Calculated properties

Formula  Symmetry  System  Theory  Result
Sn$_{3}$Cu$_{7}$  No. 12  uniaxial [001] strain of +1.5%  r2SCAN  density of states within about 0.2 eV of the Fermi level 0.289 states/eV per atom
MoTa$_{2}$Se$_{4}$Te$_{2}$  No. 187  -  r2SCAN  density of states within about 0.2 eV of the Fermi level 0.648 states/eV per atom
NbW2CrN2  P4mm  -  r2SCAN  density of states within about 0.2 eV of the Fermi level 0.326 states/eV per atom
Pb$_{3}$CoSc$_{3}$Ge$_{2}$  No. 189  -  PBEsol+SOC  density of states within about 0.2 eV of the Fermi level 0.785 states/eV per atom; largest spin moment on one atom 0.614 μB; largest orbital moment on one atom, in size 0.082 μB
Cu$_{2}$Ni$_{5}$V  No. 139  -  r2SCAN  density of states within about 0.2 eV of the Fermi level 0.672 states/eV per atom
Hf6VSb2  P-62m  +3.6% shear strain between [1-100] and [0001]  SCAN+rVV10  density of states within about 0.2 eV of the Fermi level 0.759 states/eV per atom
CoNb  No. 166  -  PBEsol+SOC  density of states within about 0.2 eV of the Fermi level 1.386 states/eV per atom; largest spin moment on one atom 0.993 μB; largest orbital moment on one atom, in size 0.081 μB
Cu2NiAl3  P4/mmm  -  SCAN  density of states within about 0.2 eV of the Fermi level 0.205 states/eV per atom
Al$_{2}$CuCoRu$_{2}$Ti$_{2}$  No. 115  -  LDA  density of states within about 0.2 eV of the Fermi level 0.515 states/eV per atom; shear modulus (Hill average) 90.61 GPa; Young's modulus (Hill average) 238.2 GPa; elastic constant C11 348.7 GPa; elastic constant C12 124.0 GPa; elastic constant C13 171.4 GPa
Al$_{4}$CuAg$_{2}$Ni  No. 156  -  TPSS  density of states within about 0.2 eV of the Fermi level 0.202 states/eV per atom
Fe$_{5}$ZrSc$_{4}$  No. 123  6 GPa  PBEsol  density of states within about 0.2 eV of the Fermi level 1.195 states/eV per atom; shear modulus (Hill average) 59.62 GPa; Young's modulus (Hill average) 158.1 GPa; elastic constant C11 254.8 GPa; elastic constant C12 100.6 GPa; elastic constant C13 99.78 GPa
Co$_{3}$Rh  No. 187  -  rVV10  density of states within about 0.2 eV of the Fermi level 1.049 states/eV per atom; mean Fermi velocity 3.097 10⁵ m/s; spin polarisation near the Fermi level -43.40 %; largest spin moment on one atom 1.816 μB